Calculated properties

B1 MgO with 2 of its Mg atoms replaced by B and 1 Mg site left vacant, in 16 formula units (lowest arrangement found, stress-free, space group Fmm2, pseudocubic axes a ≤ b ≤ c) was studied in PBEsol on r2SCAN+rVV10 geometries (remark: not checked against measurements), where its mean Born dynamical charge of oxygen in the a direction equals -1.88 e, its average Z*_bb(O) equals -1.88 e and its ⟨Z*_cc⟩ of O equals -1.87 e.

Within PBEsol on r2SCAN+rVV10 geometries, a rutile TiO2/SiO2 (101) superlattice (fully relaxed P21/c cell, 3/1 cation-plane repeat, ideal rutile coordinate system) (remark: not checked against measurements) is found to have a mean Born dynamical charge of oxygen in the a direction of -2.71 e, an average Z*_bb(O) of -2.79 e and a ⟨Z*_cc⟩ of O of -3.21 e.

Within PBEsol on r2SCAN+rVV10 geometries, Ga-doped rutile TiO2 with 1 Ga replacing Ti and 1 interstitial Li per 16 formula units (lowest-energy arrangement identified, zero stress, space group Cm (No. 8), axes of the ideal rutile cell with a ≤ b) (remark: not checked against measurements; the rutile cell can't hold a distortion that may lower it) is found to have a mean Born dynamical charge of oxygen in the a direction of -2.85 e, an average Z*_bb(O) of -2.88 e, a ⟨Z*_cc⟩ of O of -3.54 e, a mean Born dynamical charge of lithium in the a direction of 1.21 e, an average Z*_bb(Li) of 1.03 e and a ⟨Z*_cc⟩ of Li of 1.13 e.